cadmium titanium oxide (CdTiO3) (#161), (10-10) surface | r2SCAN | surface energy: 1.23 J/m²
NiAs-type manganese(II) selenide, (11-24) surface | r2SCAN | surface energy: 0.56 J/m²
Rh3PbSn2 (P-62m), (20-21) surface | r2SCAN | surface energy: 1.28 J/m²
ordered Ge0.75Si0.25O2 (#154), (02-21) surface | r2SCAN | surface energy: 1.26 J/m²
MgGa2SiAs4 (I-42m), (102) surface | r2SCAN | surface energy: 0.71 J/m²
Pb1 Sr3 Te4 (#221), (1 1 0) surface | r2SCAN+rVV10 | surface energy: 0.56 J/m²
B4 La1 W1 (#55), (1 2 0) surface | r2SCAN | surface energy: 2.10 J/m²
WC-type ruthenium monoboride, (10-11) surface | r2SCAN | surface energy: 3.00 J/m²